Calculated properties

orthorhombic Ni4Mg2AsP3 (#38), [100]–[001] shear strain: +3.6%; r2SCAN; density of states within about 0.2 eV of the Fermi level: 0.423 states/eV per atom; energy relative to the unstrained cell: 1.730 meV/atom; shear stress: 1.155 GPa
orthorhombic SnCdCu2S2Te2 (#42), pressure: 2 GPa; AM05; density of states within about 0.2 eV of the Fermi level: 0.063 states/eV per atom